Calculated properties

crystal & system & theory & remark & result \\
\hline
isolated Na⁰–I⁰ atom pair & most stable electronic state found, E = 0 for the dissociated atoms & scalar-relativistic CCSD(T) & not checked against measurements; less sure, as one determinant describes the pair poorly & interaction energy ΔE$_{int}$ at 0.45 Å 1522.2 eV \\
isolated Si⁰–Ni⁰ atom pair & most stable electronic state found, E = 0 for the dissociated atoms & scalar-relativistic r2SCAN & not checked against measurements & interaction energy ΔE$_{int}$ at 1.1 Å 30.40 eV; interaction energy ΔE$_{int}$ at 1.2 Å 18.01 eV; interaction energy ΔE$_{int}$ at 1.3 Å 10.27 eV; interaction energy ΔE$_{int}$ at 1.4 Å 5.066 eV; interaction energy ΔE$_{int}$ at 1.5 Å 1.653 eV; interaction energy ΔE$_{int}$ at 1.6 Å -0.532 eV \\
isolated K⁰–Ta⁰ atom pair & most stable electronic state found, E = 0 for the dissociated atoms & scalar-relativistic PBE0 & not checked against measurements; lacks spin-orbit coupling, which matters here & interaction energy ΔE$_{int}$ at 1.6 Å 12.79 eV; interaction energy ΔE$_{int}$ at 1.8 Å 5.809 eV; interaction energy ΔE$_{int}$ at 2 Å 2.745 eV; interaction energy ΔE$_{int}$ at 2.2 Å 1.299 eV; interaction energy ΔE$_{int}$ at 2.4 Å 0.357 eV; interaction energy ΔE$_{int}$ at 2.6 Å -0.209 eV \\
an isolated pair of neutral Sn and Os atoms & lowest electronic state found, relative to the separate atoms & scalar-relativistic MP2 & not checked against measurements; lacks spin-orbit coupling, which matters here & interaction energy ΔE$_{int}$ at 1.8 Å 6.232 eV; interaction energy ΔE$_{int}$ at 2 Å -0.117 eV; interaction energy ΔE$_{int}$ at 2.2 Å -2.240 eV \\
isolated Mn⁰–Ga⁰ atom pair & most stable electronic state found, E = 0 for the dissociated atoms & scalar-relativistic ωB97M-V & not checked against measurements & interaction energy ΔE$_{int}$ at 2 Å 1.296 eV; interaction energy ΔE$_{int}$ at 2.2 Å 0.231 eV \\
isolated Be⁰–In⁰ atom pair & most stable electronic state found, E = 0 for the dissociated atoms & scalar-relativistic LDA & not checked against measurements & interaction energy ΔE$_{int}$ at 0.9 Å 60.75 eV; interaction energy ΔE$_{int}$ at 1 Å 39.43 eV; interaction energy ΔE$_{int}$ at 1.1 Å 26.29 eV; interaction energy ΔE$_{int}$ at 1.2 Å 17.81 eV; interaction energy ΔE$_{int}$ at 1.3 Å 12.11 eV; interaction energy ΔE$_{int}$ at 1.4 Å 8.161 eV \\
an isolated pair of neutral Y and Ta atoms & lowest electronic state found, relative to the separate atoms & scalar-relativistic PBE0 & not checked against measurements; lacks spin-orbit coupling, which matters here & interaction energy ΔE$_{int}$ at 1.8 Å 3.154 eV; interaction energy ΔE$_{int}$ at 2 Å -0.465 eV; interaction energy ΔE$_{int}$ at 2.2 Å -1.621 eV \\
isolated Rh⁰–W⁰ atom pair & most stable electronic state found, E = 0 for the dissociated atoms & scalar-relativistic MP2 & not checked against measurements; lacks spin-orbit coupling, which matters here & interaction energy ΔE$_{int}$ at 1.1 Å 132.6 eV; interaction energy ΔE$_{int}$ at 1.2 Å 77.95 eV; interaction energy ΔE$_{int}$ at 1.3 Å 44.12 eV; interaction energy ΔE$_{int}$ at 1.4 Å 23.29 eV \\
isolated P⁰–Cl⁰ atom pair & most stable electronic state found, E = 0 for the dissociated atoms & scalar-relativistic MP2 & not checked against measurements & interaction energy ΔE$_{int}$ at 1 Å 72.81 eV; interaction energy ΔE$_{int}$ at 1.1 Å 45.68 eV; interaction energy ΔE$_{int}$ at 1.2 Å 27.32 eV; interaction energy ΔE$_{int}$ at 1.3 Å 15.36 eV; interaction energy ΔE$_{int}$ at 1.4 Å 7.727 eV; interaction energy ΔE$_{int}$ at 1.5 Å 2.951 eV \\
an isolated pair of neutral P and W atoms & lowest electronic state found, relative to the separate atoms & scalar-relativistic MP2 & not checked against measurements & interaction energy ΔE$_{int}$ at 0.45 Å 2164.6 eV; interaction energy ΔE$_{int}$ at 0.5 Å 1554.6 eV; interaction energy ΔE$_{int}$ at 0.6 Å 847.8 eV; interaction energy ΔE$_{int}$ at 0.7 Å 499.4 eV; interaction energy ΔE$_{int}$ at 0.8 Å 308.4 eV \\
isolated Ti⁰–Bi⁰ atom pair & most stable electronic state found, E = 0 for the dissociated atoms & scalar-relativistic PBE0 & not checked against measurements; lacks spin-orbit coupling, which matters here & interaction energy ΔE$_{int}$ at 1.8 Å 7.108 eV; interaction energy ΔE$_{int}$ at 2 Å 1.949 eV; interaction energy ΔE$_{int}$ at 2.2 Å -0.426 eV; interaction energy ΔE$_{int}$ at 2.4 Å -1.407 eV \\
isolated He⁰–Cr⁰ atom pair & most stable electronic state found, E = 0 for the dissociated atoms & scalar-relativistic MP2 & not checked against measurements & interaction energy ΔE$_{int}$ at 0.07 Å 6129.5 eV; interaction energy ΔE$_{int}$ at 0.1 Å 3633.9 eV; interaction energy ΔE$_{int}$ at 0.125 Å 2567.1 eV; interaction energy ΔE$_{int}$ at 0.15 Å 1909.2 eV; interaction energy ΔE$_{int}$ at 0.2 Å 1154.6 eV; interaction energy ΔE$_{int}$ at 0.25 Å 741.6 eV \\
an isolated pair of neutral C and Tc atoms & lowest electronic state found, relative to the separate atoms & scalar-relativistic ωB97M-V & not checked against measurements & interaction energy ΔE$_{int}$ at 0.15 Å 8533.3 eV; interaction energy ΔE$_{int}$ at 0.2 Å 5020.6 eV; interaction energy ΔE$_{int}$ at 0.25 Å 3216.3 eV; interaction energy ΔE$_{int}$ at 0.3 Å 2119.8 eV; interaction energy ΔE$_{int}$ at 0.35 Å 1440.2 eV; interaction energy ΔE$_{int}$ at 0.4 Å 1009.8 eV \\
isolated H⁰–F⁰ atom pair & most stable electronic state found, E = 0 for the dissociated atoms & scalar-relativistic Hartree-Fock & not checked against measurements & interaction energy ΔE$_{int}$ at 0.6 Å 3.029 eV; interaction energy ΔE$_{int}$ at 0.7 Å -1.864 eV; interaction energy ΔE$_{int}$ at 0.8 Å -3.763 eV \\
isolated Co⁰–Re⁰ atom pair & most stable electronic state found, E = 0 for the dissociated atoms & scalar-relativistic ωB97M-V & not checked against measurements & interaction energy ΔE$_{int}$ at 0.7 Å 710.5 eV; interaction energy ΔE$_{int}$ at 0.8 Å 395.1 eV; interaction energy ΔE$_{int}$ at 0.9 Å 227.3 eV \\
isolated O⁰–F⁰ atom pair & most stable electronic state found, E = 0 for the dissociated atoms & scalar-relativistic Hartree-Fock & not checked against measurements; the basis may hold a barely bound electron too tightly & interaction energy ΔE$_{int}$ at 0.7 Å 49.90 eV \\
isolated S⁰–Tc⁰ atom pair & most stable electronic state found, E = 0 for the dissociated atoms & scalar-relativistic CCSD(T) & not checked against measurements & interaction energy ΔE$_{int}$ at 0.7 Å 447.0 eV; interaction energy ΔE$_{int}$ at 0.8 Å 279.8 eV; interaction energy ΔE$_{int}$ at 0.9 Å 173.8 eV; interaction energy ΔE$_{int}$ at 1 Å 106.4 eV; interaction energy ΔE$_{int}$ at 1.1 Å 65.75 eV; interaction energy ΔE$_{int}$ at 1.2 Å 40.54 eV \\
isolated C⁰–La⁰ atom pair & most stable electronic state found, E = 0 for the dissociated atoms & scalar-relativistic r2SCAN & not checked against measurements; r2SCAN's free La atom has a configuration that isn't the lowest in CCSD(T) & interaction energy ΔE$_{int}$ at 0.8 Å 147.5 eV; interaction energy ΔE$_{int}$ at 0.9 Å 91.88 eV; interaction energy ΔE$_{int}$ at 1 Å 55.55 eV; interaction energy ΔE$_{int}$ at 1.1 Å 32.28 eV; interaction energy ΔE$_{int}$ at 1.2 Å 17.37 eV; interaction energy ΔE$_{int}$ at 1.3 Å 8.015 eV \\
isolated Mg⁰–Ir⁰ atom pair & most stable electronic state found, E = 0 for the dissociated atoms & scalar-relativistic r2SCAN & not checked against measurements; lacks spin-orbit coupling, which matters here & interaction energy ΔE$_{int}$ at 0.9 Å 168.8 eV; interaction energy ΔE$_{int}$ at 1 Å 106.0 eV; interaction energy ΔE$_{int}$ at 1.1 Å 66.80 eV; interaction energy ΔE$_{int}$ at 1.2 Å 42.52 eV; interaction energy ΔE$_{int}$ at 1.3 Å 27.26 eV; interaction energy ΔE$_{int}$ at 1.4 Å 17.48 eV \\
isolated S⁰–Se⁰ atom pair & most stable electronic state found, E = 0 for the dissociated atoms & scalar-relativistic CCSD(T) & not checked against measurements & interaction energy ΔE$_{int}$ at 0.9 Å 145.7 eV; interaction energy ΔE$_{int}$ at 1 Å 96.47 eV; interaction energy ΔE$_{int}$ at 1.1 Å 62.70 eV; interaction energy ΔE$_{int}$ at 1.2 Å 39.27 eV; interaction energy ΔE$_{int}$ at 1.3 Å 23.31 eV; interaction energy ΔE$_{int}$ at 1.4 Å 12.71 eV \\
isolated Ag⁰–Re⁰ atom pair & most stable electronic state found, E = 0 for the dissociated atoms & scalar-relativistic ωB97M-V & not checked against measurements & interaction energy ΔE$_{int}$ at 0.9 Å 417.1 eV; interaction energy ΔE$_{int}$ at 1 Å 255.3 eV \\
an isolated pair of neutral Si and Ti atoms & lowest electronic state found, relative to the separate atoms & scalar-relativistic LDA & not checked against measurements & interaction energy ΔE$_{int}$ at 0.15 Å 10686.1 eV; interaction energy ΔE$_{int}$ at 0.2 Å 6109.7 eV; interaction energy ΔE$_{int}$ at 0.25 Å 3867.1 eV; interaction energy ΔE$_{int}$ at 0.3 Å 2650.5 eV; interaction energy ΔE$_{int}$ at 0.35 Å 1817.9 eV; interaction energy ΔE$_{int}$ at 0.4 Å 1271.6 eV \\
isolated He⁰–Pb⁰ atom pair & most stable electronic state found, E = 0 for the dissociated atoms & scalar-relativistic PBE0 & not checked against measurements; lacks spin-orbit coupling, which matters here & interaction energy ΔE$_{int}$ at 1.2 Å 12.10 eV; interaction energy ΔE$_{int}$ at 1.3 Å 8.047 eV; interaction energy ΔE$_{int}$ at 1.4 Å 5.381 eV; interaction energy ΔE$_{int}$ at 1.5 Å 3.611 eV; interaction energy ΔE$_{int}$ at 1.6 Å 2.426 eV; interaction energy ΔE$_{int}$ at 1.8 Å 1.087 eV \\
isolated Mn⁰–Ru⁰ atom pair & most stable electronic state found, E = 0 for the dissociated atoms & scalar-relativistic PBE0 & not checked against measurements & interaction energy ΔE$_{int}$ at 2 Å -0.771 eV \\